Calculations on LaScNiP2 [#164] with r²SCAN yield a mean atomic volume of 19.1 A^3/atom.

Calculations on Ti5CoSb2(100) [#140] with r²SCAN yield a work function of 4.01 eV.